First-principles data

* O vacancy with 2 neighboring O replaced by 2 N, near the a-HfO₂/a-Al₂O₃ interface, within non-crystalline Al₂O₃, 0.1 Å from interface no. 1: HSE (remark: one site in one model) total spin magnetic moment (q = +6) 0.00 μ_B
* interstitial H near the interface of amorphous SiO2 on β-Ga2O3(010), 1.6 Å into the amorphous SiO2 from interface 2, bonded to 1 O at charge +1, bonded to 1 Ga at charge -1: HSE (remark: one site in one model; its depth differs with its charge) total spin magnetic moment (q = -1) 0.00 μ_B, shortest interatomic distance from the H atom to a bonded neighbour, Ga, charge state -1 1.529 angstrom, Q(H) from IAO analysis, charge state -1 -0.10 e